{"compound": "Ba3Ca", "space_group": "P-6m2", "system": "(11-20) surface, 6.3 Å film", "method": "DFT (r2SCAN)", "remark": "doubtful: a label or description may not fit the structure that was computed", "surface energy γ [J m-2]": 0.3}
{"compound": "Ni2InSn3", "space_group": "P42/mcm", "method": "BEEF-vdW", "remark": "doubtful: it includes the strain energy of another functional's geometry", "E_form [eV per atom]": -0.1}
{"compound": "tetragonal Ga₂S₂Se", "space_group": "I4₁md", "system": "Sn_Ga, 1 in every 12 substituted", "method": "HISS", "computed largest gap near EF [eV]": 1.348, "computed electronic gap between occupied and empty levels [eV]": 1.210, "net spin magnetization integrated over the cell [Bohr magnetons]": 1, "maximum spin magnetic moment on a single atom [Bohr magnetons]": 0.239}
{"compound": "yttrium nickel silicide Y₂NiSi₂", "system": "thin film exposing the (001) face, thickness t ≈ 9 Å (ordered-cell indices), La substitution at the outermost Y sites", "method": "MS0", "density of states N(E) averaged over approximately EF ± 0.2 eV [states/eV per atom]": 0.522}
{"compound": "tetragonal silver copper tin selenide Ag₂CuSnSe₄", "space_group": "I4̄2m", "system": "Cu_Ag×, relative to the pure elements, supercell of 32 atoms", "method": "r2SCAN+SOC", "remark": "doubtful: it includes the strain energy of another functional's geometry", "formation energy [eV]": -0.2}
{"compound": "PdAu3Cu2In3", "space_group": "P-62m", "system": "neutral N interstitial, 27-atom cell, from the pure elements", "method": "hybrid DFT (HSE06)", "remark": "doubtful: it includes the strain energy of another functional's geometry", "formation energy [eV]": 3.0}
{"compound": "trigonal InAl₃As₃Sb", "space_group": "P3m1", "system": "As_In×, 32-site supercell", "method": "GW (G₀W₀@r2SCAN)", "computed largest gap near EF [eV]": 0.694, "computed electronic gap between occupied and empty levels [eV]": 0.694}
{"compound": "Zr3Ti5Au2Ag2", "space_group": "Imm2", "method": "EAM (force field)", "remark": "doubtful: it relaxed to a cell whose proportions differ from the given one's by over 8%", "polycrystalline shear wave velocity [km s⁻¹]": 1.774, "θD^el [K]": 222.7}
{"compound": "In2Ga4P3As3", "space_group": "P1", "system": "Sn substituting for In (next to 2 As and 2 P), 1 in 4", "method": "DFT (PBEsol)", "remark": "doubtful", "ΔE_sub [eV]": 0.8}
{"compound": "trigonal Cd₃HgS₂Te₂(112̄0)", "space_group": "P3m1", "system": "film thickness 4.4 Å", "method": "DFT (PBEsol)", "computed Eg^dir [eV]": 2.107}
{"compound": "Ag2S2O7", "space_group": "P-1", "method": "hybrid DFT (HSE06)", "computed largest gap near EF [eV]": 4.146, "computed electronic gap between occupied and empty levels [eV]": 4.146}
{"compound": "chalcopyrite ZnSiSb₂(110)", "system": "film thickness 12.8 Å", "method": "DFT (PBEsol)", "remark": "doubtful: the gap is so narrow that the bands may be crossed or inverted", "computed band gap [eV]": 0.1}
{"compound": "tetragonal manganese germanide Mn₂Ge", "space_group": "I4/mmm", "method": "DFT (LDA)", "density of states N(E) averaged over approximately EF ± 0.2 eV [states/eV per atom]": 1.187, "spin polarization P close to the Fermi level [%]": 4.95, "maximum spin magnetic moment on a single atom [Bohr magnetons]": 1.784}
{"compound": "trigonal CaMg₂AsSb(112̄0)", "space_group": "P3m1", "system": "film thickness 6.7 Å", "method": "CHGNet 0.3.0 (machine-learned potential)", "surface energy γ [J m-2]": 0.4}
{"compound": "cubic Li₉NS₃", "space_group": "Pm3̄m", "method": "DFT (r2SCAN)", "computed largest gap near EF [eV]": 2.954, "computed electronic gap between occupied and empty levels [eV]": 2.954}
{"compound": "Sc₅SiSe₄", "system": "thin film exposing the (100) face, approximately 9 Å thick, {310} in cubic notation, with sulfur replacing the outermost selenium", "method": "DFT (r2SCAN)", "density of states N(E) averaged over approximately EF ± 0.2 eV [states/eV per atom]": 0.509}
{"compound": "ScO", "space_group": "R-3m", "system": "(11-20) surface, 6.6 Å film", "method": "r2SCAN+D3(BJ)-ATM", "surface energy γ [J m-2]": 1.3}
{"compound": "Hf3V8Mo", "space_group": "Cm", "method": "MS0", "density of states N(E) averaged over approximately EF ± 0.4 eV [states/eV per atom]": 1.508}
{"compound": "CaRh2Ge2", "space_group": "P4/nmm", "method": "PET-OMat-S (machine-learned potential)", "Hill shear modulus [GPa]": 35.31, "VRH Young's modulus [GPa]": 95.97, "single-crystal elastic constant C11 [GPa]": 155.3, "single-crystal elastic constant C12 [GPa]": 78.67, "single-crystal elastic constant C13 [GPa]": 98.88, "single-crystal elastic constant C33 [GPa]": 160.2}
{"compound": "CaGa4O7", "space_group": "C2/c", "system": "Hg substituting for Ga (site 2 of 2), 1 in 8", "method": "r2SCAN+D3(BJ)", "net spin magnetization integrated over the cell [Bohr magnetons]": 1, "maximum spin magnetic moment on a single atom [Bohr magnetons]": 0.509}
{"compound": "rhombohedral BiSbSe₂Te", "space_group": "R3m", "system": "free-standing 2D crystal, 2 ML", "method": "PET-OMat-S+D3(BJ) (machine-learned potential)", "cleavage energy Ecl [J m-2]": 0.4}
{"compound": "hexagonal Ca-Au-Zn compound CaAu₃Zn₃", "space_group": "P6₃/m", "method": "DFT (r2SCAN)", "a-axis length [Å]": 8.436, "c lattice constant [Å]": 4.149, "mass density [g/cm^3]": 10.74, "⟨dNN⟩ [Å]": 2.655, "minimum nearest-neighbour distance [Å]": 2.614}
{"compound": "tetragonal Sr-Ca-Zn compound Sr₄CaZn", "space_group": "P4/mmm", "method": "DFT (PBEsol)", "density of states N(E) averaged over approximately EF ± 0.2 eV [states/eV per atom]": 1.134, "Hill shear modulus [GPa]": 10.47, "VRH Young's modulus [GPa]": 25.95, "single-crystal elastic constant C11 [GPa]": 37.86, "single-crystal elastic constant C12 [GPa]": 1.46, "single-crystal elastic constant C13 [GPa]": 11.57}
{"compound": "KBH4", "space_group": "P42/nmc", "system": "(001) surface, 9.8 Å film", "method": "MS2", "ionization potential (IP) [eV]": 7.0}